Calculated properties

* diffusion of the pair of substitutional Mg and a vacancy on Si sites in bulk C11b MoSi2: r2SCAN meta-GGA (remark: not checked against measurements) activation barrier for migration 0.86 eV
* diffusion of the pair of substitutional Ge and a vacancy on Al sites along the coincidence interface of Al3Sc(111) with O-terminated α-quartz SiO2(0001), matched at 3:4 surface cells, rotated by 30°, SiO2 strained by 1.7% and 1.7%: RPBE (remark: the same calculation in r2SCAN missed its lab check; an idealized interface; a lower structure may exist) diffusion barrier along [10$\bar{1}$] 2.37 eV, diffusion barrier along [$\bar{1}$2$\bar{1}$] 2.37 eV, lowest activation energy for migration along the boundary minus that in the bulk 1.32 eV, migration barrier in the easiest direction minus the bulk's, plus the segregation energy -0.85 eV
* MoN in Pnma, Sn migration by the interstitial mechanism, axes b < c < a: RPBE on r²SCAN geometries (remark: not checked against measurements; the perfect host can distort, which makes this less sure) diffusion barrier along [010] 2.70 eV, E$_{m}$ (3D) 3.24 eV, highest saddle-point energy along the Sn diffusion path relative to bulk Sn 13.25 eV
* IrSi in Pnma, Nb migration by the interstitial mechanism, axes b < a < c: PBEsol on r²SCAN geometries (remark: not checked against measurements) diffusion barrier along [010] 1.64 eV, E$_{m}$ (3D) 2.17 eV, highest saddle-point energy along the Nb diffusion path relative to bulk Nb 4.06 eV, energy cost of the true interstitial over the most stable form, where it replaces a host atom on its site 0.97 eV, interstitial migration energy E$_{m}$ along a path that never takes a substitutional site 0.68 eV
* diffusion of the pair of substitutional Mo and a vacancy on Si sites in bulk C54 TiSi2: RPBE (remark: not checked against measurements) activation barrier for migration 1.11 eV
* Ti$_{2}$AlN in P6$_{3}$/mmc, No. 194, vacancy-mediated migration of Pt, on Al's site, paired with a vacancy of Al: optB86b-vdW on r²SCAN geometries (remark: not checked against measurements; activation energies built on it missed their lab check) activation energy for migration within the (001) plane 0.80 eV, highest saddle-point energy for solute jumps, relative to the most stable solute–vacancy pair 0.72 eV
* Ti$_{5}$Si$_{3}$ in P6$_{3}$/mcm, No. 193, interstitial Sb (Sb$_{\mathrm{i}}$) diffusion: RPBE on r²SCAN geometries (remark: not checked against measurements) diffusion barrier along [001] 2.91 eV, upper-bound activation energy for migration in three dimensions 6.12 eV, highest saddle-point energy along the Sb diffusion path relative to bulk Sb 3.57 eV, energy cost of the true interstitial over the most stable form, where it replaces a host atom on its site 0.90 eV, interstitial migration energy E$_{m}$ along a path that never takes a substitutional site 2.01 eV
* Ru2Si in Pnma, interstitial Ru: GGA-PBEsol (remark: the same calculation in r2SCAN missed its lab check on diffusion in compounds; its lowest form is Ru on Si's site plus Si interstitial; the path runs obliquely to this direction) E$_{m}$ along c 1.19 eV, Q∥c (formation plus migration), stoichiometric crystal at 300 °C 4.82 eV, migration energy along c, referenced to the lowest-energy metastable state on the migration path 0.28 eV